First-principles data

r2SCAN+rVV10 gives an adsorbed platinum cluster of 3 atoms on single-layer WS2 (energetically best mounded or standing shape) a shortest Pt-Pt distance in the cluster of 2.44 Å, a minimum distance to surface S atoms of 2.22 Å, a Q_Bader of the cluster of 0.00 e, a cluster net spin magnetic moment from Hirshfeld analysis of 0.0 μB and an adhesion energy of the cluster to the support, without cluster relaxation energy (positive = attractive) of 3.31 eV.
r²SCAN predicts that a Li(i) center in polar orthorhombic ZrO2 has a Li–O nearest-neighbour bond length for charge 0 of 1.79 Å.
HSE gives O-deficient site (V_O) with 2 H added, close to the a-Al2O3/a-InGaZnO4 interface (in the amorphous Al2O3, 5.1 Å away from interface 1) (remark: one site in one model; the passivant doesn't stay bonded at the defect; this method missed its lab check) a thermodynamic charge-state transition energy (+4/+2) measured from the valence band top of amorphous InGaZnO4 of 2.19 eV.
B3LYP-D4/C-PCM gives the Si(OH)3-OSiF3 cluster model of SiO2 at the first transition state of silicon–oxygen bond scission by OH⁻ in water (3 further explicit waters, etchant at 1 mol/L, associative path; at this point: Si-O forms and 2 H transfers) a Si(central)–O(leaving) bond length of 1.730 Å, a magnitude of the imaginary vibrational frequency of 165 cm-1, an internuclear distance of the nascent Si–O bond of 2.166 Å and an angle between the forming bond and the leaving-group bond of 176 degrees.
LDA on r2SCAN+rVV10 geometries predicts that H-for-O substitution at the (010)-plane 180° ferroelectric domain wall in o-phase (Pca2_1) Hf0.5Zr0.5O2 (with the tetragonal pattern reversed and the polar layers in register, which is locally Pbca, cations ordered in planes that alternate along c, charge +1, defect at (0.25, 0.25, 0.25) of the non-polar parent's cell, 4-fold O site, one defect per 53 Å² of wall) (remark: not checked against measurements; uncorrected for its images' field, which can attract the wall) has an Eb to the domain wall (positive if attractive) of 0.000 eV and an abs(ΔE) between the two domains of 0.006 eV.
DD-PBE0 on HSE06 geometries gives a Mg(Al) center in alpha-Al2O3 (charge 0, spin 1/2, about C1 symmetry, nucleus: Mg with 6 O at 1.90 to 2.34 Å, part of the defect, 2.34 Å from the atom with the most spin) an e²qQ/h for ²⁵Mg of 8.99 MHz and a N↑ − N↓ in the atom's Voronoi cell of 0.004 electrons.
HSE06-D3(BJ)//r2SCAN+rVV10 gives the etch step (*N)SiF3 + HCl(g) → *NH + SiClF3(g) (HCl breaking the last Si-N back bond; once the site has reacted with 2 HF) on (0001) surface of β-Si3N4 terminated by OH (6.0 nm⁻²) and NH (6.0 nm⁻²) (1.50 nm² surface cell) (remark: not checked against measurements; the reference surface relaxed to a lower form; the surface is metastable, as it has a lower form) an energy change on adsorption of the intact reactant (negative if bound) of -0.44 eV, an overall reaction energy (isolated reactants to isolated products) of -0.19 eV, an energy change on forming the adsorbed products from the separated reactants of -0.52 eV and an E_des of the gaseous product of 0.33 eV.
HSE06 + transition-state theory with a kT/h prefactor predicts that a near-interface Ge dangling bond backed by three O, GeO2 on Ge(001) (3.7 Å into the amorphous GeO2 from interface 2, total charge 0, reaction: Ge-H + H′2 → Ge-H′ + HH′) (remark: one path at one site in one model; not checked against measurements) has a lg(kf/s⁻¹), ZPE-corrected, at 125 °C of -28.7 and a lg(kf/s⁻¹), ZPE-corrected, at 400 °C of -11.5.
ωB97X-D3(BJ) gives gaseous GeMeCl3⁺ (doublet, cation of: trichloro(methyl)germane) a Ge Hirshfeld charge of 0.52 e, a Hirshfeld charge of the methyl ligand of 0.33 e, a net charge on each Cl atom from Hirshfeld population analysis of 0.05 e, a Hirshfeld spin on Ge of 0.14, a Hirshfeld spin on the Me ligand of 0.60 and an unpaired spin population on each chlorine from Hirshfeld analysis of 0.09.
RPBE gives WSi2 (I4/mmm, No. 139) (C11b structure, uniaxial tension along [001], all other stress components relaxed) (remark: the same calculation in r2SCAN missed its lab check; in r2SCAN an instability sets in before the peak) an ideal tensile strength (ITS, first local maximum in true stress) of 34.1 GPa.
rev-vdW-DF2 predicts that SiCl on the (110) surface of molybdenum precovered with 14.3 silicon atoms per nm² (surface cell area 1.12 nm²) has a minimum Si(ads)-Si(surf) bond distance of 2.33 Å and a d(Si–Cl) in the adsorbate of 2.07 Å.
CCSD(T)//ωB97X-D3(BJ) predicts that the gas-phase dissociative electron attachment e⁻ + MgMeCl → MgMe + Cl⁻ (remark: not checked against measurements) has a thermodynamic threshold (T = 0 K) of 1.40 eV.
optB88-vdW//rev-vdW-DF2 gives iodine loss from adsorbed SiCl2I (SiCl2I* → SiCl2* + I*) on the Mo/Si-terminated (110) slab of tetragonal MoSi2 (remark: the same calculation in rev-vdW-DF2 missed its lab check; the top lies below the separated reactants or products) an activation energy (Ea) relative to the adsorbed reactant state of 0.02 eV.
LAK on r2SCAN geometries gives an O atom (bonded to 1 In and 2 Ga; 2.88 Å from the defect) at an O vacancy holding one H (charge +1; as H on metal; the missing O was bonded to 1 In, 1 Ga and 1 Zn; nearest metals In at 2.1 Å, Zn at 2.4 Å, Ga at 3.3 Å, In at 3.5 Å and Zn at 3.7 Å) in a-InGaZnO4 at a low density of 5.24 g/cm³ (remark: such values missed their lab check; a learned potential made the glass; includes a lasting rearrangement of the glass) a C_Q(¹⁷O) of 4.81 MHz.
transition-state theory on optB88-vdW//r2SCAN+rVV10 predicts that the reaction [C4H9O3P]H* + Mo(NtBu)2(NMe2)2 → [C4H9O3P]Mo(NtBu)2(NMe2)* + HNMe2 (Mo(NtBu)2(NMe2)2 = bis(tert-butylimido)bis(dimethylamido)molybdenum) at a full inhibitor layer of butylphosphonic acid (bound by BuPO3H2 → PC4H10O3* + ½ H2; 5.6 per nm²) on TiN (100), bare (in-plane cell area 1.78 nm², pressure of the gas 10 Pa) (remark: not checked against measurements; from a constrained structure, not a true saddle; its electronic state is in doubt; the final products' energy is unknown; with estimated vibrations) has a lg(r_net / s⁻¹) per site, competing pathways excluded, T = 150 °C of -109.6, a lg(r_net / s⁻¹) per site, competing pathways excluded, T = 250 °C of -90.0 and a lg(r_net / s⁻¹) per site, competing pathways excluded, T = 350 °C of -76.7.
r2SCAN on HSE06 geometries gives a Zn(Si) center in Si (charge -1, spin 1/2, about Cs symmetry, nucleus: Si with 3 Si at 2.34 to 2.35 Å and 1 Zn at 2.50 Å, with the most spin) a N↑ − N↓ in the atom's Voronoi cell of 0.263 electrons.
PBE0-D3(BJ)//ωB97X-D3(BJ) gives the gas-phase dissociative electron attachment e⁻ + AlH3(NMe3) → AlH2(NMe3) + H⁻ (remark: not checked against measurements) a thermodynamic threshold (T = 0 K) of 2.96 eV.
r2SCAN+rVV10 gives a free-standing β-Ga2O3 (-201) slab (C2/m phase) with 6 cation layers (Miller indices referred to a 12.2 × 3.0 × 5.8 Å cell, clean surface) (remark: not checked against measurements) an E_surf (mean of both faces) of 1.29 J m⁻², an energy relative to the bulk β (C2/m) phase of 301.1 meV per cation and a vacuum-level difference ΔE_vac between the two sides (absolute value) of 0.00 eV.
unimolecular rate theory on CCSD(T)//PBE0-D3(BJ) gives gaseous SiF3I (N2 bath gas at 100 Pa, reactant at 10 Pa) (remark: the same calculation in ωB97M-V missed its lab check on main-group rates) a log10 of the upper limit to the total single-step unimolecular decomposition rate in s⁻¹ at 100 °C of -29.9, a log10 of the upper limit to the total single-step unimolecular decomposition rate in s⁻¹ at 200 °C of -20.6, a log10 of the upper limit to the total single-step unimolecular decomposition rate in s⁻¹ at 300 °C of -14.6 and a log10 of the upper limit to the total single-step unimolecular decomposition rate in s⁻¹ at 400 °C of -10.5.
GGA-PBEsol predicts that zinc blende AlN co-doped with 25% Ca and 12.5% Ta on the cation sites (fully relaxed Al30Ca12Ta6N48 supercell, one special quasi-random structure) (remark: not checked against measurements) has an a of 4.625 Å.
CCSD(T)//ωB97X-D3(BJ) gives the gas-phase dissociative electron attachment e⁻ + AlH2(NEt2) → AlH(NEt2) + H⁻ (remark: not checked against measurements) a thermodynamic threshold (T = 0 K) of 2.94 eV.
optB88-vdW//r2SCAN+rVV10 gives the reaction O-H* + Hf(MeCp)2Me(OMe) → O-Hf(MeCp)2(OMe)* + CH4 (Hf(MeCp)2Me(OMe) = methoxo(methyl)bis(methylcyclopentadienyl)hafnium) on amorphous Ta2O5 with 4.7 OH per nm² (1.27 nm² cell) (remark: not checked against measurements; one patch of a glass that a learned potential made; the slab has a lower form) a reaction energy from the separated reactants to the adsorbed products of -3.42 eV, an overall reaction energy, separated reactants to separated products of -3.15 eV and a gaseous product desorption energy of 0.27 eV.
optB88-vdW//r2SCAN+rVV10 gives the reaction [C4H10O3P]* + Ru(tmm)(CO)3 → [C4H10O3P]Ru(tmm)(CO)2* + CO (Ru(tmm)(CO)3 = tricarbonyl(trimethylenemethane)ruthenium) at a full inhibitor layer of butylphosphonic acid (bound by BuPO3H2 → PC4H10O3* + H*; 3.8 per nm²), less one molecule per cell, on clean TiSi2(001) with the C54 structure (1.57 nm² supercell) (remark: not checked against measurements; the slab has a lower form) a reaction energy from the separated reactants to the adsorbed products of 0.31 eV and an overall reaction energy, separated reactants to separated products of 0.55 eV.
ωB97M-V//ωB97X-D3(BJ) predicts that the gas-phase dissociation SiF4(py)⁻ → SiF3(py) + F⁻ (py: pyridine) (remark: not checked against measurements) has a ΔE of dissociation at 0 K of 3.32 eV.